{"formula": "AgPdRhZr", "sg": "Pmmm", "xc": "PBEsol", "formation energy [eV atom⁻¹]": -0.59}
{"formula": "PdSb2Y", "sg": "P4/nmm", "xc": "HSE06", "formation energy [eV atom⁻¹]": -0.98}